First-principles data

Im-3m Nb(100) on Cmcm Fe3Al2Si4(021) was studied in r²SCAN+rVV10, where its interface separation energy equals 4.60 J/m2, its shortest interfacial contact distance equals 2.36 Å and its contact potential equals -1.13 eV.

Ag(001) on MgCO3(10−14) (calcite structure) was studied in r²SCAN+rVV10 (remark: this method failed a lab check: a work of adhesion's change between two substrates), where its work of interfacial separation per unit area equals 0.47 J/m2, its W_adh (upper limit 2 × metal surface energy) equals 0.47 J/m2 and its contact angle (CA) equals 129 deg.

Within r²SCAN+rVV10, F-43m ZnSe(110) on C2/m As2Te3(201) is found to have an interface separation energy of 0.18 J/m2, a shortest interfacial contact distance of 2.86 Å and an interfacial dipole of 0.34 eV.

tetragonal CuAlSe2(110) on a cubic AlP(110) substrate was studied in r²SCAN+rVV10, where its interface separation work (W_sep) equals 1.72 J/m2, its shortest interfacial contact distance equals 2.21 Å and its interfacial dipole equals -0.01 eV.

Sn(100) on ZrO2-ended BaZrO3(001) (cubic perovskite structure) was studied in r²SCAN+rVV10 (remark: this method failed a lab check: a work of adhesion's change between two substrates), where its work of interfacial separation per unit area equals 0.64 J/m2, its W_adh (upper limit 2 × metal surface energy) equals 0.64 J/m2 and its contact angle (CA) equals 86 deg.

Within r²SCAN+rVV10, ZnAl2O4(001) with an Al(111) overlayer (remark: this method failed its lab check) is found to have a work of interfacial separation per unit area of 1.01 J/m2, a W_adh (upper limit 2 × metal surface energy) of 1.01 J/m2 and a contact angle (CA) of 91 deg.

monoclinic Mg3P2O8(011) on a hexagonal K3P(10-10) substrate was studied in r²SCAN+rVV10, where its interface separation energy equals 0.54 J/m2, its shortest interfacial contact distance equals 2.43 Å and its interfacial dipole equals 0.40 eV.

trirutile ZnSb2O6(100) on a monoclinic Ag2SiS3(001) substrate was studied in r²SCAN+rVV10, where its interface separation energy equals 0.58 J/m2, its shortest interfacial contact distance equals 2.36 Å and its interfacial dipole equals 0.72 eV.

tetragonal Co2B(101) on a cubic CaS(100) substrate was studied in r²SCAN+rVV10 (remark: this method failed a lab check: work of separation), where its interface separation energy equals 1.37 J/m2.

cubic Fe(100) on a cubic CdTe(100) substrate was studied in r²SCAN+rVV10 (remark: this method failed a lab check: work of separation), where its interface separation energy equals 1.72 J/m2.

Within r²SCAN+rVV10, C49-type TiSi2(001) with a Bi(0001) overlayer is found to have a work of interfacial separation per unit area of 0.77 J/m2, a W_adh (upper limit 2 × metal surface energy) of 0.62 J/m2, a contact angle (CA) of 0 deg and a vertical distance across the interface of 2.36 Å.

Within r²SCAN+rVV10, hexagonal Ti(10-10) on an orthorhombic AgCu2PS4(010) substrate (remark: this method failed a lab check: work of separation) is found to have an interface separation energy of 3.73 J/m2.